First-principles data

According to r²SCAN+U, monoclinic ZnMnTi(PO4)3 (space group Cc) has an E_form of -2.5 eV atom⁻¹.

According to r2SCAN, tetragonal Nb-V-W compound Nb14VW (space group P4/mmm) has an E_form of 0.0 eV atom⁻¹.

At the r²SCAN+rVV10 level, hexagonal Rb3TeSe (space group P-6) shows an E_form of -1.2 eV atom⁻¹.

According to r2SCAN, V2MoIn (space group P4/mmm) has an E_form of 0.0 eV atom⁻¹.

At the r2SCAN level, tetragonal Zr-Mn-Au compound Zr5Mn4Au (space group P4/mmm) shows an E_form of -0.1 eV atom⁻¹.

According to r2SCAN, tetragonal Ba-Sr-Zn compound Ba2SrZn2 (space group P4/mbm) has an E_form of -0.1 eV atom⁻¹.

According to r2SCAN, tetragonal Nb-V-Mo compound NbV3Mo4 (space group P4/mmm) has an E_form of -0.1 eV atom⁻¹.

According to r²SCAN+rVV10, tetragonal Na2LiAsSe4 (space group I-4) has an E_form of -0.8 eV atom⁻¹.